Relaxed structures from a DFT study of interstitial C near the interface of amorphous Al2O3 on amorphous InGaZn4O7

They can include metastable forms and reference structures, such as a clean host or a free molecule. Learned potentials proposed many of the starting structures, and made any amorphous part.

A periodic cell (Al104CGa22In22O310Zn88, charge +1, net moment 1 μB), relaxed in HSE06:
547
Lattice="11 11 0 -11 11 0 0 0 25.5228" pbc="T T T"
Zn 3.579 4.384 0.034
Al -7.378 12.344 0.018
Al 3.624 12.345 0.03
Zn 3.575 15.392 0.033
Zn 0.555 1.343 0.156
O -2.438 7.761 0.163
Zn 0.558 12.337 0.163
O -5.478 14.875 0.156
O 5.519 14.888 0.16
O -2.437 18.759 0.17
Al -0.31 4.592 0.313
Zn 2.266 6.954 0.312
Al -0.306 15.585 0.328
Zn -0.479 7.908 0.409
Zn -5.91 8.634 0.357
Zn 5.096 8.637 0.363
Zn 2.248 17.967 0.351
Zn -0.479 18.902 0.409
Ga -4.353 11.497 0.491
Ga 6.647 11.498 0.504
In -3.426 5.831 0.649
O -3.995 9.729 0.561
O 7.007 9.73 0.568
In -3.423 16.825 0.657
O -7.797 8.841 0.764
O 3.203 8.832 0.752
O 2.996 5.614 1.409
O -4.992 7.202 1.412
O 6.013 7.202 1.419
Zn -2.383 13.3 1.4
Zn 8.615 13.308 1.399
O 2.998 16.609 1.421
O -7.041 12.853 1.678
O 3.963 12.858 1.69
O -0.573 1.554 1.798
O -0.567 12.559 1.807
O -3.241 3.989 2.04
O -3.234 14.982 2.049
O -0.136 4.48 2.092
O 0.85 7.607 2.082
In 7.746 8.448 2.103
In -3.265 8.454 2.098
O -4.127 12.355 2.098
O 6.873 12.365 2.107
O -0.132 15.475 2.111
O 0.87 18.596 2.084
In -5.281 14.183 2.247
In 5.718 14.196 2.255
Zn 4.457 6.524 2.365
Zn 4.464 17.518 2.372
Zn 1.35 5.707 2.531
O -2.349 6.592 2.542
Zn -8.632 8.89 2.593
Zn 2.346 8.896 2.566
Zn 1.364 16.697 2.561
O -2.336 17.585 2.553
Zn -0.316 10.899 2.762
Zn 10.68 10.896 2.755
O -1.481 9.361 2.938
O -1.469 20.345 2.947
O -9.338 10.678 3.019
O 1.669 10.685 3.027
Ga -7.951 11.957 3.025
Ga 3.057 11.96 3.036
Zn 0.317 2.798 3.128
Zn 0.329 13.789 3.147
O 4.851 4.858 3.274
O 4.86 15.866 3.304
Zn -0.537 7.687 3.508
Zn -0.522 18.671 3.508
In -2.096 4.826 3.624
O -7.211 7.906 3.615
O 3.775 7.923 3.59
O -4.055 9.581 3.627
O 6.958 9.604 3.611
In -2.068 15.812 3.628
O 2.161 2.437 3.766
O -6.619 11.011 3.839
O 4.396 11.013 3.846
Zn -4.708 11.638 3.846
O 2.172 13.435 3.792
Zn 6.316 11.659 3.87
O -5.457 13.536 4.345
O 1.936 5.463 4.414
Zn -5.714 8.925 4.436
Zn 5.262 8.984 4.362
O 5.553 13.536 4.357
O 1.942 16.456 4.442
O -0.823 3.406 4.645
In 3.415 3.853 4.601
Ga -2.374 10.006 4.585
Ga 8.63 9.993 4.594
In 3.422 14.857 4.624
O -0.799 14.392 4.677
Zn -5.263 5.705 4.836
O 0.894 8.397 4.848
O -0.74 11.16 4.765
O 10.255 11.155 4.762
Zn -5.233 16.67 4.783
O 0.914 19.371 4.846
O -1.073 6.324 5.005
Zn 2.566 7.312 5.022
O -1.058 17.305 5.021
Zn -9.969 10.322 5.064
Zn 1.037 10.348 5.078
Zn 2.603 18.305 5.07
O -3.439 5.012 5.279
O -3.424 15.986 5.279
O -3.343 11.419 5.356
O 7.655 11.386 5.396
O 6.349 7.344 5.453
O -4.678 7.359 5.555
In 0.346 4.837 5.685
Zn -6.769 11.441 5.729
Zn 4.237 11.442 5.739
In 0.369 15.823 5.733
O -2.11 8.637 5.792
O -2.099 19.623 5.8
Ga -2.901 6.858 5.899
Zn -1.607 12.526 5.936
Zn 9.373 12.499 5.949
Ga -2.887 17.843 5.886
O 4.62 4.627 6.053
O 4.615 15.627 6.082
O -5.919 9.727 6.192
O 5.093 9.713 6.17
O -8.63 11.163 6.181
O 2.371 11.194 6.202
In -4.578 14.2 6.176
In 6.423 14.212 6.184
O 1.73 3.523 6.585
In -0.281 7.956 6.566
In -0.258 18.936 6.563
O 1.772 14.566 6.675
O 3.187 7.715 6.803
O 3.216 18.714 6.849
Zn -4.388 10.796 6.907
Zn 1.451 1.597 6.962
Zn 5.216 8.012 7.026
Zn 6.602 10.751 6.951
O -5.664 12.448 7.017
O 5.351 12.431 7.025
Zn 1.482 12.643 7.027
O 8.166 13.463 7.146
Zn -5.719 8.12 7.229
O -2.839 13.45 7.151
O 0.507 6.145 7.382
O 0.526 17.151 7.414
Zn -8.29 9.566 7.467
Zn 2.716 9.575 7.455
O -0.343 1.443 7.599
O 0.725 9.379 7.602
O -0.333 12.446 7.599
O 0.71 20.396 7.576
O -2.307 6.893 7.725
O -2.315 17.876 7.723
Zn 4.64 5.079 7.944
Zn 4.649 16.111 7.971
Zn 2.234 6.805 8.199
O -4.785 15.033 8.2
O 6.219 15.035 8.188
Zn 2.289 17.777 8.239
Ga 1.86 3.763 8.419
O 5.576 6.75 8.409
Zn -1.339 2.856 8.544
O -5.43 6.752 8.54
O -4.254 9.669 8.464
Zn -1.323 13.851 8.549
Ga 1.937 14.823 8.528
O 6.769 9.687 8.557
Zn -6.801 12.171 8.578
Zn 4.194 12.185 8.566
Zn 0.009 10.814 8.654
Zn 0.007 21.814 8.651
Zn -3.728 5.627 8.83
Zn -4.035 13.35 8.795
Zn 6.968 13.369 8.802
Zn -3.724 16.622 8.822
Zn -0.81 5.73 8.921
O -7.196 10.287 8.923
O 3.802 10.298 8.911
O -8.506 13.085 8.856
O 2.517 13.107 8.897
Zn -0.783 16.715 8.948
O 3.002 5.07 8.973
In -2.698 8.511 9.113
In 8.372 8.509 9.093
O 3.083 16.108 9.113
O 0.34 3.993 9.39
O -2.254 4.471 9.356
O 0.357 15.005 9.417
O -2.249 15.468 9.357
O -1.526 10.114 9.709
O 9.48 10.129 9.729
O 2.385 7.7 9.852
O -5.346 12.409 9.934
O 5.635 12.44 9.94
O 2.346 18.695 9.878
Zn 5.559 7.673 10.045
Zn -5.312 10.242 10.104
O -2.464 13.037 10.082
O 8.53 13.045 10.085
Zn 5.718 10.392 10.156
O -0.559 7.102 10.263
O -9.856 10.921 10.252
O 1.143 10.966 10.268
O -0.593 18.12 10.276
O -3.478 7.107 10.412
Zn -5.486 7.267 10.407
O -3.53 18.141 10.387
In -8.166 9.575 10.692
In 2.807 9.619 10.661
Ga -2.454 11.366 10.826
Ga 8.559 11.385 10.848
Zn 3.06 4.833 10.949
Ga 1.08 7.253 11.04
In -8.906 12.632 10.956
In 2.124 12.686 10.988
Ga -2.619 3.678 11.116
Ga -2.589 14.661 11.106
Ga 1.057 18.244 11.072
O -6.243 8.84 11.243
O 4.762 8.893 11.224
Zn 3.445 16.115 11.247
O 4.667 5.973 11.276
Zn 0.297 4.377 11.36
Zn -0.244 9.949 11.401
O -3.858 10.424 11.406
Ga -5.612 13.462 11.407
Ga 5.367 13.499 11.413
O -7.347 14.101 11.432
O -4.399 14.88 11.439
O 6.573 14.904 11.378
Zn 0.378 15.39 11.384
Zn -0.235 20.946 11.408
O 7.148 10.484 11.476
O 3.662 14.184 11.49
Zn -2.038 6.967 11.728
Zn -2.071 17.978 11.727
O -7.57 11.278 11.833
O 3.468 11.301 11.824
O -1.46 4.94 11.861
O -1.437 15.926 11.86
O 1.662 5.73 12.008
O -6.068 6.146 11.965
O 1.198 8.796 12.023
O 1.191 19.792 12.046
O 0.71 2.657 12.136
O 1.677 16.757 12.063
O -1.224 11.412 12.172
O 9.798 11.423 12.188
O 0.703 13.651 12.155
C 5.219 6.232 12.307
O -1.587 8.655 12.658
O -1.578 19.661 12.657
Zn -4.546 5.303 12.812
O -2.547 2.629 12.902
O -2.546 13.61 12.932
Zn -6.252 7.869 12.991
Zn -3.245 9.605 13.037
Zn -4.266 16.105 13.026
Ga -0.816 1.976 13.132
Zn 4.835 8.148 13.054
Zn 7.829 9.668 13.087
O -5.411 12.621 13.142
O 5.6 12.656 13.149
Ga -0.815 12.95 13.127
Al -6.927 11.522 13.42
Al 4.107 11.544 13.42
O -3.008 6.256 13.627
Zn 0.039 8.58 13.691
O -2.888 17.267 13.688
Zn 0.047 19.591 13.704
Zn -1.342 5.3 13.814
Zn -1.221 16.31 13.803
O 3.057 7.544 13.855
O 3.027 18.542 13.899
Zn 1.567 2.728 14.133
Al 2.048 6.079 14.051
O -4.627 8.382 14.107
Ga 7.116 13.409 14.139
Zn 4.31 14.238 14.13
Al 2.031 17.078 14.066
O 2.78 4.441 14.223
O 0.261 6.677 14.23
O 6.462 8.419 14.161
Ga -3.868 13.259 14.159
Zn 1.553 13.704 14.164
Zn -6.658 14.203 14.181
O 2.738 15.431 14.249
O 4.282 9.966 14.319
O 3.165 12.646 14.303
O -7.841 12.659 14.294
O 0.257 17.695 14.258
O 0.195 1.276 14.438
O -0.438 3.763 14.395
O -6.764 9.997 14.359
O 0.193 12.235 14.424
O -0.41 14.742 14.421
O 6.195 15.064 14.363
O -4.751 14.94 14.469
O -3.779 10.726 14.615
O 7.241 10.743 14.643
O 1.267 9.631 14.834
O 1.263 20.649 14.846
Al -3.427 7.339 14.986
Al -8.127 8.926 14.967
Al 2.874 8.911 14.952
Al -3.37 18.35 15.028
Al -5.193 9.804 15.265
Al 5.851 9.822 15.303
Al -10.603 11.024 15.566
Al 0.385 10.998 15.567
O -3.147 12.878 15.833
O 7.825 12.936 15.803
O -1.944 7.819 15.856
O -1.895 18.835 15.889
O 4.374 5.678 16.032
O 1.857 6.018 15.98
O -1.267 10.405 15.972
O 9.742 10.443 15.977
Al -2.847 11.169 16.031
Al 8.174 11.235 16.023
O 4.344 16.683 16.022
O 1.832 17.015 16.011
Al -0.221 3.784 16.116
Al 0.221 6.715 16.055
Al -0.207 14.796 16.141
Al -5.072 15.771 16.123
Al 5.906 15.792 16.071
Al 0.2 17.739 16.085
Al 2.981 4.441 16.167
O -4.216 6.406 16.221
O -6.426 14.236 16.218
O 4.599 14.239 16.18
Al 2.97 15.435 16.169
O -4.179 17.391 16.234
O 1.512 3.273 16.266
O 1.516 14.256 16.285
O -0.864 5.432 16.596
O -7.795 8.42 16.608
O 3.208 8.419 16.592
O -5.653 11.177 16.576
O 5.343 11.166 16.582
O -0.865 16.436 16.621
O -4.599 8.926 16.697
O 6.425 8.924 16.728
O -3.588 4.197 16.998
Al -1.248 8.951 16.984
O -3.579 15.175 17.04
Al -1.229 19.997 17
O 0.359 8.191 17.066
O 0.923 11.54 17.066
O -10.071 11.558 17.071
Al 4.856 12.789 17.142
O 0.366 19.218 17.091
Al -6.147 12.781 17.166
O -1.134 2.901 17.261
O -1.126 13.909 17.279
Al 3.539 6.489 17.425
Al 3.515 17.488 17.419
Al 1.636 2.017 17.545
Al -2.412 5.382 17.559
Al 1.634 12.996 17.552
Al -3.01 13.549 17.558
Al 7.976 13.578 17.551
Al -2.4 16.361 17.59
Al -4.575 7.464 17.786
Al 6.448 7.464 17.809
Al 1.947 8.658 17.835
O -3.247 10.995 17.763
O 7.761 11.036 17.752
O 3.073 4.742 17.948
O 3.077 15.729 17.95
Al 1.952 19.66 17.852
Al -4.905 10.249 17.993
Al 6.115 10.257 18.009
O -7.707 12.537 17.973
O 3.302 12.53 17.96
O -4.81 13.345 18.234
O 6.185 13.359 18.221
O -5.966 6.557 18.436
O 5.05 6.558 18.445
O -3.203 6.615 18.558
O 2.444 7.205 18.629
O -3.195 17.601 18.579
O 2.433 18.198 18.639
O -1.49 9.429 18.677
O -1.5 20.451 18.691
O 2.237 10.038 18.846
O 1.108 2.955 18.937
O -8.771 10.042 18.859
O 1.113 13.935 18.948
Al -0.783 3.091 19.114
O -1.814 4.593 19.11
O -5.028 8.819 19.071
O 5.995 8.823 19.09
O -2.185 12.896 19.102
O 8.806 12.923 19.104
Al -0.779 14.075 19.127
O -1.804 15.582 19.143
O -5.899 11.142 19.334
Al -2.041 11.135 19.254
O 5.113 11.145 19.34
Al 8.959 11.162 19.26
Al -7.661 11.342 19.274
Al 3.35 11.338 19.265
Al 2.523 4.193 19.503
Al 2.521 15.185 19.502
Al -5.242 14.107 19.744
Al 5.753 14.11 19.737
O -4.537 4.705 20.059
O 1.148 5.304 20.072
Al -5.804 5.938 20.079
Al 5.205 5.937 20.091
Al -0.977 8.509 20.074
O -7.039 14.117 20.117
O 3.958 14.112 20.115
O -4.533 15.7 20.075
O 1.146 16.293 20.078
Al -0.986 19.516 20.082
Al -2.817 5.641 20.153
O 0.748 8.412 20.152
Al -2.809 16.635 20.174
O 0.739 19.417 20.163
Al 2.042 6.964 20.334
O -0.311 11.251 20.269
O 10.684 11.265 20.275
Al 2.034 17.959 20.342
Al 1.196 10.147 20.425
Al -9.812 10.151 20.437
O -1.662 7.007 20.468
O -1.665 18.013 20.482
O 3.583 5.584 20.641
Al -5.954 8.645 20.57
Al 5.057 8.647 20.58
O -3.233 10.804 20.564
O 7.77 10.819 20.567
O 3.58 16.579 20.643
O -8.547 11.426 20.804
O 2.46 11.421 20.795
Al -4.881 11.348 20.873
Al 6.122 11.356 20.887
O -0.457 3.04 20.95
O -7.68 8.334 20.981
O 3.328 8.337 20.978
O -0.453 14.023 20.96
O -5.139 7.163 21.188
O 5.866 7.161 21.2
O -5.084 13.071 21.163
O 5.917 13.08 21.16
Al 0.578 4.375 21.423
Al 0.58 15.361 21.429
O -1.465 9.194 21.65
Al -0.246 1.439 21.676
O -5.698 9.989 21.657
O 5.306 9.991 21.665
Al -0.241 12.421 21.677
O -1.467 20.199 21.661
Al -6.732 13.633 21.855
Al 4.266 13.636 21.854
O 2.192 3.771 22.041
O -2.627 5.559 22.022
O 2.197 14.761 22.045
O -2.621 16.557 22.038
O 1.845 6.641 22.135
O 1.843 17.638 22.141
Al -1.969 7.304 22.189
Al -2.585 10.486 22.23
Al 8.42 10.498 22.235
Al -1.966 18.302 22.204
O -10.046 10.083 22.371
O 0.957 10.081 22.361
Al 3.291 5.34 22.508
O -1.755 12.126 22.526
O 9.245 12.139 22.533
Al 3.291 16.336 22.509
Al -8.645 11.325 22.592
Al 2.36 11.323 22.582
Al -8.013 8.066 22.747
Al 2.987 8.071 22.741
O -7.035 12.152 22.78
O 3.969 12.151 22.775
O -6.28 15.084 22.821
O 4.719 15.084 22.823
O 1.075 1.625 22.936
O 1.079 12.615 22.94
O -0.212 4.83 22.955
O -3.364 7.943 23.001
O 7.639 7.938 23.016
O -4.156 11.322 22.986
O 6.844 11.331 22.985
O -0.207 15.82 22.962
Al -5.019 7.219 23.077
Al 5.982 7.219 23.088
O -6.78 6.826 23.162
O 4.218 6.83 23.166
Al -2.043 4.594 23.333
O -0.561 7.499 23.27
Al -2.034 15.585 23.343
O -0.557 18.498 23.281
Al -0.378 9.313 23.364
Al -5.927 10.561 23.38
Al 5.073 10.566 23.386
O -3.434 14.383 23.396
O 7.561 14.389 23.396
Al -0.379 20.314 23.371
O -7.735 9.845 23.481
O 3.265 9.85 23.48
Al -3.096 12.661 23.539
Al 7.901 12.67 23.544
Al 0.819 6.362 23.638
Al 0.826 17.357 23.65
Al 1.652 3.274 23.764
Al 1.654 14.269 23.769
O -2.03 9.948 23.893
O 8.968 9.954 23.9
Al -4.948 15.217 23.998
Al 6.048 15.222 24
O 2.286 5.099 24.085
O -5.241 8.867 24.08
O 5.76 8.871 24.085
O 2.286 16.092 24.086
O -4.457 5.883 24.209
O 1.934 7.879 24.199
O -4.462 16.88 24.219
O 1.942 18.87 24.213
Al -3.297 8.891 24.545
Al 7.705 8.894 24.553
O -7.986 13.738 24.757
O 3.016 13.735 24.763
Al -8.878 9.57 24.993
Al 2.121 9.574 24.989
O 0.391 3.171 25.076
O -1.922 4.751 25.111
O 0.302 9.546 25.075
O -5.948 11.406 25.074
O 5.053 11.409 25.081
O 0.395 14.166 25.086
O -1.919 15.742 25.122
O 0.302 20.538 25.082
O -2.986 12.474 25.261
O 8.007 12.479 25.265
O 0.353 6.158 25.407
O 0.352 17.15 25.416
O -8.824 11.321 25.482
O 2.182 11.317 25.502
